Calculated properties

According to r2SCAN-D4//PBE0-D3(BJ), the gas-phase reaction In(vinyl)3 → In(vinyl)2 + vinyl (remark: not checked against measurements) has a bond-breaking enthalpy at 298 K of 272.2 kJ/mol.
At the PBE0-D3(BJ) level, the gas-phase reaction Zr(OMe)4(NCMe) → Zr(OMe)4 + MeCN (NCMe: acetonitrile) (remark: not checked against measurements) shows a bond-breaking enthalpy at 298 K of 24.6 kJ/mol and a molar reaction entropy Δ_rS_m at 298 K and 1 bar of 123 J/(mol K).
According to CCSD(T)//PBE0-D3(BJ), the gas-phase reaction NbCl5(NH2Me) → NbCl5 + MeNH2 (remark: not checked against measurements) has a bond-breaking enthalpy at 298 K of 123.6 kJ/mol.
According to r2SCAN-D4//PBE0-D3(BJ), the gas-phase reaction Cu(dmp)2 → Cu(dmp) + dmp (dmp: 3-dimethylaminopropyl) (remark: not checked against measurements) has a bond-breaking enthalpy at 298 K of 214.3 kJ/mol.